formula; symmetry; case; method; D(E) averaged from about 0.2 eV below to about 0.2 eV above EF [states/eV per atom]
InCu3Au4Sn4; C2/m; (100) surface, 19.9 Å film; HSE06; 0.274
C3O2Zr6; C2/m; (110) facet, 9.4 Å film; BEEF-vdW; 0.554
MgSe3Y2; -; slab model of the (001) surface, about 9 Å thick (on the ordered crystal's own axes), with Lu for the outermost Y; PBEsol+U; 0.581
Ga2YZn4; Cmmm; -; MGGAC; 0.281